Computed values

Calculations on Rh3 Sb1 in Pm3̄m (+2.4% isotropic strain within the (001) plane) with PET-OMat-S (machine-learned potential) yield an elastic strain energy of 16.21 meV/atom and a mean biaxial stress (tension positive) of 6.858 GPa.

Calculations on chalcopyrite CuBSe2 in I-42d (-4.5% biaxial strain in the (100) plane, other dimensions held) with r2SCAN meta-GGA yield an elastic strain energy of 52.33 meV/atom and a mean biaxial stress (tension positive) of -12.18 GPa.

With r2SCAN meta-GGA, we obtain for ordered HgS₀.₂₅Se₀.₂₅Te₀.₅ in I4̄2m (-2.4% strain applied along the [110] axis) an elastic strain energy of 2.298 meV/atom and an applied uniaxial stress (σ > 0 for tension) of -0.979 GPa.

With r2SCAN meta-GGA, we obtain for Zn2HfO4 in C2/m (+1% biaxial strain in the (010) plane, other dimensions held) an elastic strain energy of 2.388 meV/atom and a mean biaxial stress (tension positive) of 3.010 GPa.